Calculated properties

loss of H⁺ from the monoanion C3H6NO3⁻ to form the dianion C3H5NO3²⁻ in water, ligand, in any protonation state: L-serinate by r2SCAN-D4/SMD//B3LYP-D4 with no outer waters and a literature proton hydration energy (remark: the same calculation in ωB97M-V/SMD missed its lab check; the method's mean absolute error on like measurements is 3.4 log units) → acid dissociation constant (pKa) at 25 °C 24.7